[WC] FeB-type LaSi: N(E) within ~0.2 eV of E_F = 0.908 states/eV per atom
[PET-MAD-S 1.6 (machine-learned potential)] wurtzite Si0.5Ge0.5, (10-10) surface plane, 10.1-Å-thick slab passivated with hydrogen: γ (relative to bulk and molecular H2) = 0.275 J m⁻²
[r²SCAN] ScAlO3 perovskite [Pnma], (001) surface, 5.0 Å film (remark: doubtful: it includes the strain energy of another functional's geometry): surface energy σ = 1.87 J m⁻²
[GGA-PBE] SnPS3, substitutional Ga on the Sn site (Ga_Sn) in a sheet, on 1 of 6 sublattice sites: theoretical largest energy gap near the Fermi level = 0.716 eV, theoretical energy gap between occupied and unoccupied states = 0.114 eV
[PET-MAD-S 1.6 (machine-learned potential)] K2PdAs2 [Cmcm, No. 63]: formation enthalpy = -0.63 eV atom⁻¹
[HSE06@PBE] monoclinic In2Ge2O7, (110) surface plane, 10.6 Å thin film (remark: doubtful: the step to a band edge, which was taken from another method's bands, may not hold here): VBM depth below vacuum = 8.81 eV
[HSE] ordered In0.5Ga0.5S0.5Se0.5 [R3m, No. 160], 2D slab, 3 ML (remark: doubtful): VBM depth below vacuum = 5.62 eV
[HSE06@PBE] ordered WSe1.5Te0.5 [Pmc2_1, No. 26], 2D slab, 2 ML: theoretical band gap E_g = 1.48 eV